DFT results

InGaZnO4 (amorphous), O atom (bonded to 1 In and 3 Zn; 3.68 Å from the defect) at interstitial H (charge -1; as a hydroxyl; nearest metals Ga at 2.3 Å, Ga at 2.5 Å, Zn at 2.8 Å, In at 2.9 Å and In at 3.0 Å)
functional: HSE06 on r2SCAN geometries
remark: such values missed their lab check; a learned potential made the glass; it may ionize in a larger cell; metals trap two of the electrons, and in HSE06 such forms are almost never as stable as charge +1; includes a lasting rearrangement of the glass
quadrupole coupling C_Q of ¹⁷O: 1.96 MHz

one In atom on free-standing monolayer 1H-WSe2 with a vacancy of one W and all its six Se neighbours, where it lands
functional: r2SCAN+rVV10
remark: this method missed its lab check
distance from the sheet's mid-plane: 0.00 Å